Calculated properties

Al3FeTi3Si2 (space group P-62m, No. 189) by r2SCAN+SOC => Fe orbital magnetic moment (spin quantization axis along c) 0.029 μ_B, orbital contribution to the Fe magnetic moment with spins oriented along the a axis 0.038 μ_B
Sr4Bi2S (space group Cmce), electrons by HSE06+SOC => Seebeck coefficient at 300 K and a carrier concentration of 1e+20 cm⁻³ -35 uV/K
CaZrGeO5 (space group P-1), Nb on Zr's site, site 1a at 0 0 0 by r2SCAN with HSE06 band edges => ZPL energy for hole capture by the 0 charge state 4.20 eV, Franck–Condon shift for hole capture at charge 0 1.07 eV, ⟨ħω⟩ (h⁺ capture, initial q = 0) 79 meV, lower-bound estimate of the Huang–Rhys parameter S for hole trapping in charge state 0 13.5, classical barrier ΔE_b for non-radiative hole capture in the 0 charge state 2.30 eV, PL band maximum ħω_max for radiative capture of a VBM hole in charge state 0 3.13 eV
C2H12BI3N2 (space group P2_1/m, No. 11) by r2SCAN+rVV10 shifted to the HSE06 gap => optical absorption coefficient for vertical transitions at a wavelength of 589 nm 37 per μm
diamond cubic Si (space group Fd-3m), interstitial As by DD-RSH-CAM => zero-phonon line for electron capture in charge state +1 0.62 eV, lattice reorganization energy λ (e⁻ capture, initial q = +1) 0.18 eV, average phonon energy for electron capture in charge state +1 30 meV, free-to-bound emission peak (radiative electron capture, initial q = +1) 0.44 eV, emission FWHM at 300 K for electron capture in charge state +1 0.24 eV
GaCu2BS4 (space group I-4, No. 82) by GW (G0W0 from r2SCAN) => theoretical electronic band gap 3.14 eV
Ga3InAs4 (space group P-43m, No. 215), gallium-site vacancy by HSE06 (remark: further charges may be stable) => ε(+/2-) − E_v 0.61 eV, E_c − ε(+/2-) 0.38 eV, ε(2-/3-) − E_v 0.66 eV, E_c − ε(2-/3-) 0.34 eV
Sn3Pt2NiYGd2 (space group Amm2, No. 38) by r²SCAN => principal EFG component V_zz at the Pt site 30.4 ×10²¹ V/m², Pt quadrupolar asymmetry parameter η_Q 0.02
scheelite-type VLuO4, chlorine incorporated on the oxygen sublattice, growth conditions giving the lowest defect formation energy by r2SCAN with HSE06 band edges (remark: further charges may be stable) => midgap formation energy 0.95 eV
Li3NaSiO4 (space group I4_1/a, No. 88), oxygen-site vacancy, 16f (0.1, 0.41, 0.45) by r2SCAN with HSE06 band edges (remark: further charges may be stable) => zero-phonon line for electron capture in charge state +1 3.29 eV, classical ΔE_b for nonradiative electron capture at charge +1 0.54 eV, free-to-bound emission peak (radiative electron capture, initial q = +1) 1.79 eV
CdMgO2 (space group Cm, No. 8), cadmium on the magnesium site, lattice site 2a (0.26 0 0.76), growth environment most favourable for its incorporation by r2SCAN with HSE06 band edges => formation energy in the 0 charge state with the Fermi level at the valence band maximum -0.02 eV
Hf(SO4)2 (space group Pnma), holes by r2SCAN+SOC (remark: The holes are so heavy that they may hop rather than move in bands, which the calculation assumes) => (PF/τ)_max (900 K) 11 ×10¹⁰ W/(m K² s)
MoCeF6 (space group P312, No. 149) by r2SCAN+U shifted to the HSE06 gap => direct absorption onset at α = 1 μm⁻¹ 5.97 eV, theoretical onset energy in excess of the band gap E_g 1.48 eV, direct absorption onset at α = 10 μm⁻¹ 6.13 eV, optical absorption coefficient for vertical transitions at a wavelength of 589 nm 0.00 per μm, theoretical maximum power conversion efficiency of a 0.5 μm thick solar cell from direct absorption 0.0 %
HgK2Rb2As2 (space group R-3m, No. 166) by r2SCAN+rVV10 => principal EFG component V_zz at the Hg site -71.0 ×10²¹ V/m², Hg quadrupolar asymmetry parameter η_Q 0.00, absolute value of eQV_zz/h at the mercury nucleus 665 MHz, highest Hg NQR frequency 332 MHz
GaSc5Si2 (space group I4/mcm, No. 140) by r²SCAN => number of electrons per f.u. not assigned to any atom 0.07
AuWNb14 (space group Cmmm, No. 65), 197Au Mössbauer effect by r²SCAN => ΔE_Q(Au) -0.91 mm/s, principal EFG component V_zz at the Au site -8.37 ×10²¹ V/m², Au quadrupolar asymmetry parameter η_Q 0.39